compound & space group & system & method & average isomer shift relative to InSb [mm/s] \\
\hline
CoPdSb$_{4}$ & P2/m & 121Sb Mössbauer effect & DFT-r2SCAN & -0.62 \\
CaNi6Sb4 & P-6m2 & 121Sb Mössbauer spectrum & DFT-r2SCAN & 1.81 \\
Ba3SbP & Cmmm & 121Sb Mössbauer spectrum & r²SCAN+rVV10 & 1.09 \\
ordered NiSb$_{0.75}$As$_{0.25}$ & P$\bar{6}$m2 & 121Sb Mössbauer effect & DFT-r2SCAN & 0.56 \\